Simulation summary

orthorhombic NbTiGe4 [F222, #22], (110) facet, t_film = 4.4 Å by DFT (PBE) → work function 4.4 eV
Bi2Te3-type In2Te3, 2D sheet, 1L nanosheet by PET-OMAD-S (machine-learned potential) (remark: doubtful: it includes the strain energy of another functional's geometry) → formation energy -0.2 eV/atom
tetragonal NiCoSi4 [P4/mmm, #123], Zn-for-Co substitution, on 1 of 4 sublattice sites by DFT (PBEsol) → density of states within about 0.4 eV of the Fermi level 0.260 states/eV per atom
hexagonal MoZrSe4 [P-6m2, #187] by r²SCAN+rVV10 (remark: doubtful) → density of states within about 0.4 eV of the Fermi level 0.191 states/eV per atom
monoclinic NbTaO5 [P21/m, #11], (010) facet, t_film = 5.7 Å by DFT (PBE) → electron affinity 4.0 eV
monoclinic Cu2NiCo3 [C2/m, #12], (100) facet, t_film = 4.1 Å by DFT (PBE) → net magnetic moment 1.0 μB/atom
monoclinic ScLuSi2O7 [C2, #5] by HSEsol → theoretical widest gap near the Fermi level 6.627 eV, theoretical gap between filled and empty levels 6.627 eV
orthorhombic MoRe2O9 [Cmmm, #65] by DFT (PBEsol) → density of states within about 0.4 eV of the Fermi level 0.301 states/eV per atom